reaction Rh(hfac)(CO)2* + H* → Rh(CO)2* + Hhfac* on Rh(211), Hhfac: hexafluoroacetylacetone (enol), hfac: hexafluoroacetylacetonate by rev-vdW-DF2 (remark: this method missed its lab check; only an estimate, as no saddle converged) -> activation energy Ea (reference: reactants adsorbed separately) 0.89 eV
a-SiO₂ with 4.1 surface OH sites per nm², band of the antisymmetric Hf-Cl stretch of Cl bonded to Hf (one mode per cell) at the reacting site after the step O-H* + HfCl4 → O-HfCl3* + HCl, cell area 1.5 nm² by GGA-PBEsol (remark: one small patch, and a learned potential made the glass; the product may have lower forms) -> d_avg of the bonds involved in the stretching mode 2.387 Å
initially bare diamond(100), with symmetric dimers (2×1), after adsorbing 1.0 HF per nm², removal of one surface atom as CF(g), 1.01 nm² surface cell by HSE06//r2SCAN+rVV10 (remark: not checked against measurements; an upper bound; r2SCAN+rVV10's magnetism here may be an artefact) -> removal energy at the easiest site found, with any ligands taken from the surface 8.63 eV
α-AlF₃(112̄0), reaction Al(PMe3)* + PMe3(g) → Al(PMe3)2* at a top Al atom (originally bonded to 5 F), 1.39 nm² surface cell by ωB97M-V//r2SCAN+rVV10 (remark: not checked against measurements; a state may be metastable) -> ligand-uptake reaction energy -0.15 eV